First-principles data

Crystal & System & Theory & Remark & Number of broken back bonds in the cell \\
\hline
initially bare amorphous HfO2, after replacing 2.5 O per nm² by 2 Cl each & 1.20 nm² cell & r2SCAN+rVV10 & a rebuilt layer, which a real surface needn't reach; one patch of a glass that a learned potential made & 3 \\